[DFT (r2SCAN)] MgNi14Ir in Amm2: DOS at EF with SOC = 1.12 per eV per atom, cohesive energy per atom with spin-orbit coupling (SOC) = 4.48 eV atom⁻¹
[DFT (r2SCAN)] RbCuNpS3 in Cmcm: modulus of rigidity (G) = 22.6 GPa, Young's modulus E = 56.0 GPa, Poisson's ratio ν = 0.24, ρ_calc = 5.33 g/cm³, hydrostatic bulk modulus = 32.5 GPa, AU = 2.1
[DFT (r2SCAN)] Fr3Pb4F12 in Im-3m: Pb–F nearest-neighbor distance = 2.39 angstrom, Fr–F nearest-neighbor distance = 3.24 angstrom
[r2SCAN shifted to the HSE06 gap] TlTa3O6(SeO3)2 in P-3m1: n∞ = 2.02, ε∞ = 4.07, refractive index at 589 nm = 2.07, birefringence Δn at long wavelengths = 0.165, birefringence Δn at 589 nm = 0.184, V-number = 26
[r2SCAN+rVV10] La6BiS4 in Cmcm: DOS(EF) = 0.67 per eV per atom
[r2SCAN+U] MgNiRhO4 in Imma: stiffness coefficient c11 = 249 GPa, stiffness coefficient c12 = 107 GPa, stiffness coefficient c13 = 139 GPa, stiffness coefficient c22 = 274 GPa, stiffness coefficient c23 = 145 GPa, stiffness coefficient c33 = 221 GPa
[DFT (r2SCAN)] La2PtAg3 in Pmm2: DOS(EF) = 0.75 per eV per atom
[DFT (r2SCAN)] Y6Zn23 in Fm-3m: ΔHf = -0.36 eV atom⁻¹
[DFT (r2SCAN)] HfAuZn2 in Cmcm: λ_dip (reflectance) = 430 nm, dip reflectance = 48 %
[DFT (r2SCAN)] La2O2(CO3) in C2/c: bandgap pressure coefficient αP = 11.0 meV/GPa, computed volume deformation potential of the band gap aV = -1.26 eV, computed direct-gap volume deformation potential aV = -1.26 eV, hydrostatic bulk modulus = 115 GPa
[DFT (r2SCAN)] Co4Ni in Immm: Js = 1.76 T, electron spin polarisation at εF = -70 % [lab value: Ni0.2Co0.8 (alloy, hcp, P63/mmc): saturation magnetisation = 1.635 T]
[DFT (r2SCAN)] L12 Fe3Pt: volume dependence of the magnetic moment, ∂ln m/∂ln V = 0.41, hydrostatic bulk modulus = 190 GPa
[r2SCAN+rVV10] PdAu2Bi2Sb2 in C2/m: Pd 4d PDOS at EF (states/eV/Pd atom) = 0.21, Au 5d PDOS at EF (states/eV/Au atom) = 0.092, Bi 6s PDOS at EF (states/eV/Bi atom) = 0.030, Bi 6p PDOS at EF (states/eV/Bi atom) = 0.46, Sb 5s PDOS at EF (states/eV/Sb atom) = 0.046, Sb 5p PDOS at EF (states/eV/Sb atom) = 0.48
[DFT (r2SCAN)] Pb2NpTeO8 in P21/c: magnetic moment at the Np site = 0.86 μB
[r2SCAN+U] Tl2PbNi2O6 in C2/m: plasma frequency ωp = 2.08 eV, root-mean-square Fermi velocity = 2.89 ×10⁵ m/s, ρλ = 36.8 ×10⁻¹⁶ Ω m², smallest principal plasma frequency = 1.47 eV, largest intraband plasma frequency = 2.81 eV, electrical resistivity times electron mean free path (ρ·λ) for transport along the best axis = 21.8 ×10⁻¹⁶ Ω m²
[hybrid DFT (HSE06)] K2VH2F8 in P21/c: computed minimum vertical gap between the valence and conduction bands = 3.45 eV
[DFT (r2SCAN)] BaMg4Sn2 in P42/mnm: stiffness coefficient c11 = 68.0 GPa, stiffness coefficient c12 = 28.4 GPa, stiffness coefficient c13 = 20.9 GPa, stiffness coefficient c33 = 90.3 GPa, stiffness coefficient c44 = 25.0 GPa, stiffness coefficient c66 = 19.2 GPa
[DFT (r2SCAN)] FeIr2Al8 in Immm: Fe–Al nearest-neighbor distance = 2.49 angstrom, Ir–Al nearest-neighbor distance = 2.56 angstrom
[DFT (r2SCAN)] EuBN2 in R-3c: average Bader volume per Eu atom = 15.6 Å³, average Bader volume per B atom = 2.1 Å³, average Bader volume per N atom = 14.9 Å³
[r2SCAN+rVV10] Cu2O(SeO3)2 in Pba2: ΔHf = -0.67 eV atom⁻¹
[DFT (r2SCAN)] TbMo6S8 in R-3: electron occupation of the 5d subshell per terbium atom = 1.7, electron occupation of the 4d subshell per molybdenum atom = 5.2, barycentre of the filled part of the Mo 4d band referenced to the Fermi energy = -2.64 eV, electron occupation of the 3p subshell per sulfur atom = 4.5, barycentre of the filled part of the S 3p band referenced to the Fermi energy = -3.95 eV
[r2SCAN+U] La2CuTiO6 in P21/c: convex hull distance ΔE_hull = 17 meV/atom, ρ_calc = 6.52 g/cm³
[DFT (r2SCAN)] NaIrIn3 in Cmmm: plasma frequency ωp = 3.92 eV, root-mean-square Fermi velocity = 6.01 ×10⁵ m/s, ρλ = 20.3 ×10⁻¹⁶ Ω m², smallest principal plasma frequency = 3.16 eV, largest intraband plasma frequency = 4.61 eV, electrical resistivity times electron mean free path (ρ·λ) for transport along the best axis = 15.3 ×10⁻¹⁶ Ω m²
[DFT (r2SCAN)] Sr2Pd3AgAl4 in P-4m2: electron occupation of the 4d subshell per palladium atom = 9.4, barycentre of the filled part of the Pd 4d band referenced to the Fermi energy = -3.53 eV, electron occupation of the 4d subshell per silver atom = 9.8, barycentre of the filled part of the Ag 4d band referenced to the Fermi energy = -5.74 eV, electron occupation of the 3p subshell per aluminum atom = 2.3, barycentre of the filled part of the Al 3p band referenced to the Fermi energy = -2.58 eV